Computed values

compound; space group; system; method; remark; result
NbSn2; Fddd; r2SCAN structure, axes a < b < c; r2SCAN + SOC + Boltzmann transport with a constant relaxation time; "the same calculation in r2SCAN missed its lab check on Hall coefficients for a constant mean free path; a component's sign depends on the scattering that is assumed"; "ordinary Hall coefficient R_0 at 295 K in a weak field parallel to a (negative for electron-like carriers) -7.00 ×10⁻¹⁰ m³/C; ordinary Hall effect (OHE) coefficient in a weak b-axis magnetic field at 295 K (negative for electrons) -4.53 ×10⁻¹⁰ m³/C; ordinary part of the weak-field Hall coefficient at 295 K for H//c (R_H < 0 if electron-like) -2.86 ×10⁻¹⁰ m³/C; ordinary Hall coefficient R_0 in the weak-field limit at 295 K, averaged over directions (negative for electron-like carriers) -4.80 ×10⁻¹⁰ m³/C"
dibarium nitride (Ba₂N); R3̄m; r2SCAN lattice parameters and atomic positions; r2SCAN + SOC + Boltzmann transport with a constant relaxation time; "the same calculation in r2SCAN missed its lab check on Hall coefficients for a constant mean free path; without dispersion, so weakly bound layers or chains may lie too far apart; so anisotropic that a polycrystal's value can lie far from the mean"; "ordinary Hall coefficient R_0 at 295 K in a weak field parallel to a (negative for electron-like carriers) -11.6 ×10⁻¹⁰ m³/C; ordinary part of the weak-field Hall coefficient at 295 K for H//c (R_H < 0 if electron-like) -5.92 ×10⁻¹⁰ m³/C; ordinary Hall coefficient R_0 in the weak-field limit at 295 K, averaged over directions (negative for electron-like carriers) -9.73 ×10⁻¹⁰ m³/C"
BaGeZn; P6₃/mmc; r2SCAN lattice parameters and atomic positions; HSE06 + Boltzmann transport with a constant mean free path; "the same calculation in r2SCAN missed its lab check; the mean Hall coefficient's sign depends on the scattering that is assumed; so anisotropic that a polycrystal's value can lie far from the mean"; "ordinary Hall coefficient R_0 at 295 K in a weak field parallel to a (negative for electron-like carriers) -42.9 ×10⁻¹⁰ m³/C; ordinary part of the weak-field Hall coefficient at 295 K for H//c (R_H < 0 if electron-like) 17.4 ×10⁻¹⁰ m³/C; ordinary Hall coefficient R_0 in the weak-field limit at 295 K, averaged over directions (negative for electron-like carriers) -22.8 ×10⁻¹⁰ m³/C"
CCdTi₂ MAX phase; -; r2SCAN lattice parameters and atomic positions; LAK + Boltzmann transport with a constant mean free path; "the same calculation in r2SCAN missed its lab check; a component's sign depends on the scattering that is assumed; so anisotropic that a polycrystal's value can lie far from the mean"; "ordinary Hall coefficient R_0 at 295 K in a weak field parallel to a (negative for electron-like carriers) 5.88 ×10⁻¹⁰ m³/C; ordinary part of the weak-field Hall coefficient at 295 K for H//c (R_H < 0 if electron-like) 0.766 ×10⁻¹⁰ m³/C; ordinary Hall coefficient R_0 in the weak-field limit at 295 K, averaged over directions (negative for electron-like carriers) 4.17 ×10⁻¹⁰ m³/C"
NbRh; Pmma; crystal structure from r²SCAN, cell edges b, c, a in order of increasing length; HSE06 + Boltzmann transport with a constant relaxation time; the same calculation in r2SCAN missed its lab check on Hall coefficients for a constant mean free path; "ordinary Hall coefficient R_0 at 295 K in a weak field parallel to a (negative for electron-like carriers) 0.881 ×10⁻¹⁰ m³/C; ordinary Hall effect (OHE) coefficient in a weak b-axis magnetic field at 295 K (negative for electrons) 2.00 ×10⁻¹⁰ m³/C; ordinary part of the weak-field Hall coefficient at 295 K for H//c (R_H < 0 if electron-like) 1.57 ×10⁻¹⁰ m³/C; ordinary Hall coefficient R_0 in the weak-field limit at 295 K, averaged over directions (negative for electron-like carriers) 1.49 ×10⁻¹⁰ m³/C"
InLi₂Rh; F4̄3m; -; RPBE + Boltzmann transport with electron-phonon scattering; the same calculation in r2SCAN missed its lab check on Hall coefficients for a constant mean free path; "ordinary R_H at 295 K (low-field limit, negative if electron-like) 0.902 ×10⁻¹⁰ m³/C; phonon-limited Hall mobility μ_H at 295 K 10 cm2/V·s"
Mo₂S₂Sb; P2₁/m; structure optimized with r2SCAN, axes chosen so that c > a > b; r2SCAN + Boltzmann transport with a constant mean free path; "this method missed its lab check; so anisotropic that a polycrystal's value can lie far from the mean"; ordinary Hall coefficient R_0 in the weak-field limit at 295 K, averaged over directions (negative for electron-like carriers) 4.21 ×10⁻¹⁰ m³/C
SrPtAs; P63/mmc; r2SCAN structure; r2SCAN + SOC + Boltzmann transport with a constant mean free path; "the same calculation in r2SCAN missed its lab check; so anisotropic that a polycrystal's value can lie far from the mean"; "ordinary Hall coefficient R_0 at 295 K in a weak field parallel to a (negative for electron-like carriers) 8.41 ×10⁻¹⁰ m³/C; ordinary part of the weak-field Hall coefficient at 295 K for H//c (R_H < 0 if electron-like) 4.87 ×10⁻¹⁰ m³/C; ordinary Hall coefficient R_0 in the weak-field limit at 295 K, averaged over directions (negative for electron-like carriers) 7.23 ×10⁻¹⁰ m³/C"
Ir₄Sn₄Sr₃; I4̄3m; r2SCAN lattice parameters and atomic positions; LAK + Boltzmann transport with a constant relaxation time; "the same calculation in r2SCAN missed its lab check on Hall coefficients for a constant mean free path; the mean Hall coefficient's sign depends on the scattering that is assumed"; ordinary R_H at 295 K (low-field limit, negative if electron-like) -14.3 ×10⁻¹⁰ m³/C
ZrCuSi2; P4/nmm; r2SCAN structure; r2SCAN + SOC + Boltzmann transport with a constant relaxation time; the same calculation in r2SCAN missed its lab check on Hall coefficients for a constant mean free path; "ordinary Hall coefficient R_0 at 295 K in a weak field parallel to a (negative for electron-like carriers) 4.89 ×10⁻¹⁰ m³/C; ordinary part of the weak-field Hall coefficient at 295 K for H//c (R_H < 0 if electron-like) 0.408 ×10⁻¹⁰ m³/C; ordinary Hall coefficient R_0 in the weak-field limit at 295 K, averaged over directions (negative for electron-like carriers) 3.40 ×10⁻¹⁰ m³/C"
B₃Ru₇; P6₃mc; r2SCAN lattice parameters and atomic positions; r2SCAN + Boltzmann transport with a constant relaxation time; this method missed its lab check on Hall coefficients for a constant mean free path; "ordinary Hall coefficient R_0 at 295 K in a weak field parallel to a (negative for electron-like carriers) 4.46 ×10⁻¹⁰ m³/C; ordinary part of the weak-field Hall coefficient at 295 K for H//c (R_H < 0 if electron-like) 8.17 ×10⁻¹⁰ m³/C; ordinary Hall coefficient R_0 in the weak-field limit at 295 K, averaged over directions (negative for electron-like carriers) 5.70 ×10⁻¹⁰ m³/C"
GePdTi; P6̄2m; r2SCAN lattice parameters and atomic positions; r2SCAN + SOC + Boltzmann transport with a constant relaxation time; "the same calculation in r2SCAN missed its lab check on Hall coefficients for a constant mean free path; the mean Hall coefficient's sign depends on the scattering that is assumed"; "ordinary Hall coefficient R_0 at 295 K in a weak field parallel to a (negative for electron-like carriers) 23.3 ×10⁻¹⁰ m³/C; ordinary part of the weak-field Hall coefficient at 295 K for H//c (R_H < 0 if electron-like) 21.9 ×10⁻¹⁰ m³/C; ordinary Hall coefficient R_0 in the weak-field limit at 295 K, averaged over directions (negative for electron-like carriers) 22.9 ×10⁻¹⁰ m³/C"
AlB2-type hafnium diboride; P6/mmm; r2SCAN lattice parameters and atomic positions; HSE06 + Boltzmann transport with a constant mean free path; the same calculation in r2SCAN missed its lab check; "ordinary Hall coefficient R_0 at 295 K in a weak field parallel to a (negative for electron-like carriers) -16.0 ×10⁻¹⁰ m³/C; ordinary part of the weak-field Hall coefficient at 295 K for H//c (R_H < 0 if electron-like) -9.62 ×10⁻¹⁰ m³/C; ordinary Hall coefficient R_0 in the weak-field limit at 295 K, averaged over directions (negative for electron-like carriers) -13.9 ×10⁻¹⁰ m³/C"
Bi₂Pt₃Se₂; I2₁3; r2SCAN lattice parameters and atomic positions; r2SCAN + SOC + Boltzmann transport with a constant mean free path; the same calculation in r2SCAN missed its lab check; ordinary R_H at 295 K (low-field limit, negative if electron-like) -5.05 ×10⁻¹⁰ m³/C
AlBaGe; P6̄m2; r2SCAN lattice parameters and atomic positions; r2SCAN + SOC + Boltzmann transport with a constant relaxation time; "the same calculation in r2SCAN missed its lab check on Hall coefficients for a constant mean free path; the lattice has imaginary phonons at 295 K in one or more functionals; so anisotropic that a polycrystal's value can lie far from the mean"; "ordinary Hall coefficient R_0 at 295 K in a weak field parallel to a (negative for electron-like carriers) 5.15 ×10⁻¹⁰ m³/C; ordinary part of the weak-field Hall coefficient at 295 K for H//c (R_H < 0 if electron-like) -2.93 ×10⁻¹⁰ m³/C; ordinary Hall coefficient R_0 in the weak-field limit at 295 K, averaged over directions (negative for electron-like carriers) 2.46 ×10⁻¹⁰ m³/C"
As₄Nb₅Pd₄; I4/m; r2SCAN lattice parameters and atomic positions; LAK + Boltzmann transport with a constant relaxation time; the same calculation in r2SCAN missed its lab check on Hall coefficients for a constant mean free path; "ordinary Hall coefficient R_0 at 295 K in a weak field parallel to a (negative for electron-like carriers) 1.85 ×10⁻¹⁰ m³/C; ordinary part of the weak-field Hall coefficient at 295 K for H//c (R_H < 0 if electron-like) 16.1 ×10⁻¹⁰ m³/C; ordinary Hall coefficient R_0 in the weak-field limit at 295 K, averaged over directions (negative for electron-like carriers) 6.59 ×10⁻¹⁰ m³/C"
BaGe₂Ni₂; I4/mmm; r2SCAN lattice parameters and atomic positions; LAK + Boltzmann transport with a constant relaxation time; "the same calculation in r2SCAN missed its lab check on Hall coefficients for a constant mean free path; so anisotropic that a polycrystal's value can lie far from the mean"; "ordinary Hall coefficient R_0 at 295 K in a weak field parallel to a (negative for electron-like carriers) 1.97 ×10⁻¹⁰ m³/C; ordinary part of the weak-field Hall coefficient at 295 K for H//c (R_H < 0 if electron-like) 0.870 ×10⁻¹⁰ m³/C; ordinary Hall coefficient R_0 in the weak-field limit at 295 K, averaged over directions (negative for electron-like carriers) 1.61 ×10⁻¹⁰ m³/C"
Lu₃Ni₆Si₂; Im3̄m; r2SCAN lattice parameters and atomic positions; HSE06 + Boltzmann transport with a constant relaxation time; the same calculation in r2SCAN missed its lab check on Hall coefficients for a constant mean free path; ordinary R_H at 295 K (low-field limit, negative if electron-like) -78.9 ×10⁻¹⁰ m³/C
CaGeZn; P6₃/mmc; r2SCAN lattice parameters and atomic positions; r2SCAN + Boltzmann transport with a constant mean free path; "this method missed its lab check; the mean Hall coefficient's sign depends on the scattering that is assumed; the bands' parts of the mean Hall coefficient nearly cancel, so unequal scattering could change even its sign"; "ordinary Hall coefficient R_0 at 295 K in a weak field parallel to a (negative for electron-like carriers) -112 ×10⁻¹⁰ m³/C; ordinary part of the weak-field Hall coefficient at 295 K for H//c (R_H < 0 if electron-like) 99.6 ×10⁻¹⁰ m³/C; ordinary Hall coefficient R_0 in the weak-field limit at 295 K, averaged over directions (negative for electron-like carriers) -41.2 ×10⁻¹⁰ m³/C"
Ba3Hg10In; Immm; r2SCAN structure, axes a < b < c; r2SCAN + Boltzmann transport with a constant mean free path; "this method missed its lab check; a component's sign depends on the scattering that is assumed; the bands' parts of the mean Hall coefficient nearly cancel, so unequal scattering could change even its sign"; "ordinary Hall coefficient R_0 at 295 K in a weak field parallel to a (negative for electron-like carriers) 1.41 ×10⁻¹⁰ m³/C; ordinary Hall effect (OHE) coefficient in a weak b-axis magnetic field at 295 K (negative for electrons) 0.120 ×10⁻¹⁰ m³/C; ordinary part of the weak-field Hall coefficient at 295 K for H//c (R_H < 0 if electron-like) -3.23 ×10⁻¹⁰ m³/C; ordinary Hall coefficient R_0 in the weak-field limit at 295 K, averaged over directions (negative for electron-like carriers) -0.567 ×10⁻¹⁰ m³/C"
Al₂CNb₃; P4₁32; r2SCAN lattice parameters and atomic positions; r2SCAN + Boltzmann transport with a constant relaxation time; this method missed its lab check on Hall coefficients for a constant mean free path; ordinary R_H at 295 K (low-field limit, negative if electron-like) -8.35 ×10⁻¹⁰ m³/C
PtTaTe₅; Cmcm; crystal structure from r²SCAN, cell edges a, b, c in order of increasing length; HSE06 + Boltzmann transport with a constant relaxation time; "the same calculation in r2SCAN missed its lab check on Hall coefficients for a constant mean free path; without dispersion, so weakly bound layers or chains may lie too far apart; so anisotropic that a polycrystal's value can lie far from the mean; numerically unsure, as it hardly conducts in one direction"; "ordinary Hall coefficient R_0 at 295 K in a weak field parallel to a (negative for electron-like carriers) 29.6 ×10⁻¹⁰ m³/C; ordinary Hall effect (OHE) coefficient in a weak b-axis magnetic field at 295 K (negative for electrons) 3.53 ×10⁻¹⁰ m³/C; ordinary part of the weak-field Hall coefficient at 295 K for H//c (R_H < 0 if electron-like) 0.074 ×10⁻¹⁰ m³/C; ordinary Hall coefficient R_0 in the weak-field limit at 295 K, averaged over directions (negative for electron-like carriers) 11.1 ×10⁻¹⁰ m³/C"
Al₃LaPd₂; P6/mmm; r2SCAN lattice parameters and atomic positions; r2SCAN + Boltzmann transport with a constant relaxation time; this method missed its lab check on Hall coefficients for a constant mean free path; "ordinary Hall coefficient R_0 at 295 K in a weak field parallel to a (negative for electron-like carriers) 0.011 ×10⁻¹⁰ m³/C; ordinary part of the weak-field Hall coefficient at 295 K for H//c (R_H < 0 if electron-like) 1.08 ×10⁻¹⁰ m³/C; ordinary Hall coefficient R_0 in the weak-field limit at 295 K, averaged over directions (negative for electron-like carriers) 0.366 ×10⁻¹⁰ m³/C"
CaIn; I4/mmm; r2SCAN lattice parameters and atomic positions; LAK + Boltzmann transport with a constant relaxation time; "the same calculation in r2SCAN missed its lab check on Hall coefficients for a constant mean free path; a component's sign depends on the scattering that is assumed; so anisotropic that a polycrystal's value can lie far from the mean"; "ordinary Hall coefficient R_0 at 295 K in a weak field parallel to a (negative for electron-like carriers) 0.405 ×10⁻¹⁰ m³/C; ordinary part of the weak-field Hall coefficient at 295 K for H//c (R_H < 0 if electron-like) -0.277 ×10⁻¹⁰ m³/C; ordinary Hall coefficient R_0 in the weak-field limit at 295 K, averaged over directions (negative for electron-like carriers) 0.178 ×10⁻¹⁰ m³/C"